Q: What does PET-OMAD-S (machine-learned potential) give for In1 Pt2 Sn1 (P4/mmm, No. 123)?
A: The elastic constant C44 is 15.76 GPa, the Poisson's ratio (Hill average) is 0.454, the longitudinal speed of sound in a polycrystal is 3.305 km/s, the transverse speed of sound in a polycrystal is 0.960 km/s and the elastic Debye temperature is 124.5 K.

Q: What does PBEsol give for Cd3Hg2Se2Te3 (R3m)?
A: The elastic constant C44 is 12.30 GPa, the Poisson's ratio (Hill average) is 0.358, the longitudinal speed of sound in a polycrystal is 3.081 km/s, the transverse speed of sound in a polycrystal is 1.447 km/s and the elastic Debye temperature is 153.0 K.

Task: estimate the PET-OMAD-S (machine-learned potential) result for Cu3 Na1 S1 Se1 (P3m1, No. 156).
Answer: elastic constant C44 11.83 GPa, Poisson's ratio (Hill average) 0.274, longitudinal speed of sound in a polycrystal 2.832 km/s, transverse speed of sound in a polycrystal 1.579 km/s and elastic Debye temperature 189.8 K

Q: What does MEAM (force field) give for Fe2 Mn1 Ni1 (R-3m, No. 166)?
A: The elastic constant C44 is 37.57 GPa, the Poisson's ratio (Hill average) is 0.359, the longitudinal speed of sound in a polycrystal is 5.434 km/s, the transverse speed of sound in a polycrystal is 2.546 km/s and the elastic Debye temperature is 375.0 K.